trigonal Au₄Ga₃Sn₃ in P3m1, substitutional cadmium impurity at the gallium site (site 1 of 3), 16.7% Cd-doped by DFT (LDA) => density of states within about 0.4 eV of the Fermi level 0.340 states/eV per atom
Ta4VC5 in I4/mmm, P substituting for C (next to 6 Ta), 1 in 25 by DFT-PBEsol (remark: doubtful: the cells may differ in a second way, such as a distortion that only some of them made, so their differences needn't come from the stated change) => density of states within about 0.4 eV of the Fermi level 0.411 states/eV per atom
trigonal SrRu₂O₆ in P3̄1m, substitutional rhenium impurity at the ruthenium site, on 1 of 6 sublattice sites by DFT-r2SCAN (remark: doubtful: the cells may be in different spin or electronic states, so their differences needn't come from the stated change) => substitution energy -4.44 eV
tetragonal Nb₃Al₅ in P4/mmm, substitutional lead impurity at the aluminum site (next to 6 Al and 6 Nb), on 1 of 20 sublattice sites by DFT-r2SCAN => lattice constant a 3.979 Å, lattice constant c 8.364 Å, mean distance from the doped site to its 12 nearest neighbours 2.936 Å, change in volume per atom 1.834 %
HfV3N4 in Pm-3m by DFT-r2SCAN => density 8.445 g/cm³, mean distance to the nearest neighbour 2.119 Å, lattice constant a 4.239 Å, mean distance from Hf to its 6 nearest neighbours 2.119 Å, mean distance from V to its 6 nearest neighbours 2.119 Å
Ta2SnO6 in C2/m, (110) surface, 3.5 Å film by DFT-PBEsol (remark: doubtful: the cell's symmetry or starting geometry may have kept it from a lower structure) => surface energy 0.65 J/m²
(1 0 0)-oriented tetragonal HfVGa surface in P4/nmm, thickness t = 7.4 Å by DFT-r2SCAN => work function 3.90 eV
triclinic BaLa₈Ir₄ in P1̄, neutral iridium vacancy (site 1 of 2), 26-atom supercell, referenced to the pure elements by MACE-MPA-0 (machine-learned potential) => defect formation energy 2.25 eV
rhombohedral ScInAl₂N₄ in R3̄m, substitutional phosphorus impurity at the nitrogen site (site 4 of 5), 3.12% P-doped by DFT-HSE06 => computed widest gap near the Fermi level 1.969 eV, computed gap between filled and empty levels 1.969 eV
monoclinic VSCl in C2/m by PBEsol+SOC (remark: doubtful: the cells may be in different spin or electronic states, so their differences needn't come from the stated change) => computed band gap 0.00 eV
cubic AgBC₄N₄ in P4̄3m, substitutional fluorine impurity at the carbon site, on 1 of 12 sublattice sites by DFT (LDA) => net spin moment of the cell 1 μB, largest spin moment on one atom 1.392 μB
(1 1 0)-oriented orthorhombic ordered Cd₀.₇₅Zn₀.₂₅Te surface in Pmc2₁, thickness t = 8.6 Å by PET-OMAD-S (machine-learned potential) => surface energy 0.36 J/m²
(112̄0)-oriented trigonal Be₂HgZnTe₄ surface in P3m1, thickness t = 4.2 Å by DFT-r2SCAN => computed smallest direct gap 2.753 eV
tetragonal WPt₄Cu₃ in I4/mmm by EAM (force field) => bulk modulus 206 GPa
(0 0 1)-oriented orthorhombic Cr₄Ni surface in Fmmm, thickness t = 9.9 Å by DFT-r2SCAN => density of states within about 0.2 eV of the Fermi level 1.070 states/eV per atom
cubic Mn₂CoAl in F4̄3m, substitutional platinum impurity at the aluminum site, on 1 of 8 sublattice sites by mBEEF (remark: doubtful: the moment doesn't fit the electron count, so bands are partly filled on this k-mesh) => net spin moment of the cell 65.41 μB, largest spin moment on one atom 3.618 μB
L12 Pt₃In, substitutional copper impurity at the platinum site, on 1 of 24 sublattice sites by DFT-PBEsol => substitution energy 0.14 eV
(1 0 1)-oriented tetragonal Y₃Ag₂In surface in P4/mmm, thickness t = 10.3 Å by DFT (LDA) => density of states within about 0.2 eV of the Fermi level 1.177 states/eV per atom
Zr₂TaSe₆, neutral tantalum vacancy in a sheet, 36-atom supercell by r2SCAN+SOC => density of states within about 0.4 eV of the Fermi level 0.222 states/eV per atom
6R-CaSi₂ by DFT-HSE06 => density of states within about 0.4 eV of the Fermi level 0.127 states/eV per atom
(0 1 0)-oriented orthorhombic CsBr₃ surface in Pnma, thickness t = 9.8 Å by HISS+SOC => electron affinity 3.47 eV
Rh2CuAl3 in P4/mmm by DFT-HSE06 => density of states within about 0.2 eV of the Fermi level 0.180 states/eV per atom
(1 0 1)-oriented tetragonal Sc₅RuAu₄ surface in P4/mmm, thickness t = 12.9 Å by r2SCAN+SOC (remark: doubtful) => density of states within about 0.2 eV of the Fermi level 0.703 states/eV per atom
tetragonal NaAlH₄, neutral antisite aluminum on the sodium sublattice, 60-atom supercell by DD-RSH-CAM => computed widest gap near the Fermi level 4.474 eV, computed gap between filled and empty levels 4.474 eV